Simulation summary

trigonal In3P2Sb (P3m1), Si_Sb, 1/4 substitution by LDA (remark: doubtful: the moment doesn't fit the electron count, so bands are partly filled on this k-mesh) → total spin magnetic moment of the cell 0.640 μB, maximum atom-resolved spin moment 0.134 μB
monoclinic GaAl2B2N5 (Cm), Mg_Al (site 1 of 2), doped with 25% magnesium by PW91 (remark: doubtful) → total spin magnetic moment of the cell 0.000 μB, maximum atom-resolved spin moment 0.000 μB
Bi2Sb2SeTe5, Sn substituting for Sb in a sheet, 1 in 4 by LDA (remark: doubtful: the moment doesn't fit the electron count, so bands are partly filled on this k-mesh) → total spin magnetic moment of the cell 0.727 μB, maximum atom-resolved spin moment 0.106 μB
orthorhombic KCoO2 (Cmme), neutral K_i, calculated in a cell of 32 atoms by LDA (remark: doubtful) → total spin magnetic moment of the cell 0.005 μB, maximum atom-resolved spin moment 2.143 μB
tetragonal LuSi2NbO8 (I-4m2), B_Si (site 2 of 2), 1/6 substitution by PBEsol → total spin magnetic moment of the cell 0.999 μB, maximum atom-resolved spin moment 0.162 μB
P, Ge substituting for P in a sheet, 1 in 32 by r2SCAN → total spin magnetic moment of the cell 1 μB, maximum atom-resolved spin moment 0.232 μB
A15 vanadium-gallium (Pm-3n), Hg_Ga, doped with 25% mercury by PBE (remark: doubtful) → total spin magnetic moment of the cell 0.001 μB
1T-SnSSe, Sb_Se, +0.75% biaxial strain in the (0001) plane, 1/9 doping by PBE+D3(BJ) (remark: doubtful) → total spin magnetic moment of the cell 0.238 μB, maximum atom-resolved spin moment 0.031 μB
trigonal Ge2Si (P3m1), neutral V_Ge (site 7 of 8), calculated in a cell of 36 atoms by PBE (remark: doubtful) → total spin magnetic moment of the cell 0.354 μB, maximum atom-resolved spin moment 0.020 μB
monoclinic GeSi2O6 (C2), N_O (site 2 of 3), doped with 16.7% nitrogen by LDA → total spin magnetic moment of the cell 1 μB, maximum atom-resolved spin moment 0.825 μB
monoclinic ScInN2 (C2/m), neutral V_Sc (site 1 of 2), calculated in a cell of 24 atoms by PBE (remark: doubtful: the moment doesn't fit the electron count, so bands are partly filled on this k-mesh) → total spin magnetic moment of the cell 1.803 μB, maximum atom-resolved spin moment 0.219 μB
α-calcium difluoride, S_F, 1/16 substitution by PBE → total spin magnetic moment of the cell 1 μB, maximum atom-resolved spin moment 0.608 μB
monoclinic hafnium zirconate (P2_1/m), Bi_Hf, 1/4 substitution by PBE → total spin magnetic moment of the cell 0.907 μB, maximum atom-resolved spin moment 0.246 μB
alpha-germanium(IV) nitride, neutral N_i, calculated in a cell of 28 atoms by r²SCAN+rVV10 → total spin magnetic moment of the cell 1 μB, maximum atom-resolved spin moment 0.358 μB
orthorhombic InGaPSb (Pmm2), Sn_Sb, 1/8 substitution by vdW-DF2 (remark: doubtful) → total spin magnetic moment of the cell 0.043 μB, maximum atom-resolved spin moment 0.009 μB
alpha-tin(II) sulfide, Ga_Sn, doped with 12.5% gallium by LDA (remark: doubtful) → total spin magnetic moment of the cell 0.317 μB, maximum atom-resolved spin moment 0.156 μB